{"compound": "low-density amorphous InGaZnO4 (5.53 g/cm³)", "system": "In atom (bonded to 5 O; to 6 O without the defect; 2.96 Å from the defect) at an O vacancy holding two H (charge 0; as two H on metals; the missing O was bonded to 2 In, 1 Ga and 1 Zn; nearest metals Ga at 1.7 Å, Zn at 2.1 Å, In at 2.5 Å, In at 2.8 Å and Ga at 2.9 Å)", "method": "HSE06 on r2SCAN geometries", "remark": "such values missed their lab check, which had only other elements; a learned potential made the glass", "¹¹⁵In nuclear quadrupole coupling constant (C_Q) [MHz]": -163}